compound	symmetry	system	functional	remark	result
SrMg2Bi2	P-3m1	holes	r2SCAN with spin–orbit coupling	The undoped crystal's own electrons and holes change the coefficient by 10 μV/K or more up to 10¹⁸ per cm³ at 600 K and up to 10¹⁹ at 900 K, and the second set's often at heavier doping and lower temperature too. Those values hang on the gap, and on giving electrons and holes the same relaxation time. r2SCAN usually makes a gap too narrow. HSE06 gives these bands a gap of 0.50 eV	Seebeck coefficient at 900 K and a carrier concentration of 1e+18 cm⁻³ 49 μV K⁻¹; Seebeck coefficient at 900 K and a carrier concentration of 1e+19 cm⁻³ 313 μV K⁻¹; Seebeck coefficient at 900 K and a carrier concentration of 1e+20 cm⁻³ 166 μV K⁻¹
hexagonal Al3BC3	No. 185	at 300 K	r2SCAN meta-GGA	-	frequency below which phonons contribute 50% of κ_L 95 cm-1; frequency below which phonons contribute 90% of κ_L 226 cm-1
trigonal Ag2InGaO4	No. 164	electron transport	HSE06 with spin–orbit coupling	-	largest ratio of power factor to scattering time at 300 K 2.5 ×10¹⁰ W/(m K² s); largest ratio of power factor to scattering time at 600 K 6.9 ×10¹⁰ W/(m K² s); largest ratio of power factor to scattering time at 900 K 13 ×10¹⁰ W/(m K² s)
zinc-blende beryllium oxide	-	-	r2SCAN meta-GGA	signs depend on the cell's orientation	piezoelectric matrix element e14 (stress-charge form) -0.05 C/m²
MnFe(PO4)2	Pmn21	-	r2SCAN+U and HSE06	-	stiffness matrix element C44 51.4 GPa; stiffness matrix element C55 31.8 GPa; stiffness matrix element C66 3.6 GPa
ullmannite-type IrSbSe	P213	-	HSE06 with spin–orbit coupling	-	intrinsic conductivity per unit relaxation time (σ/τ) at T = 900 K 0.00029 ×10¹⁸ per Ω m s
BiSe2	C2/m	-	HSE06 with spin–orbit coupling	-	intrinsic Seebeck coefficient at 600 K -16 μV K⁻¹; intrinsic Seebeck coefficient at 900 K 20 μV K⁻¹
MgZn2BeO4	I-42m	at 300 K	r2SCAN meta-GGA	-	κ_lat (a axis) 30 W/mK; lattice thermal conductivity along the b axis 30 W/mK; LTC along the c-axis 26 W/mK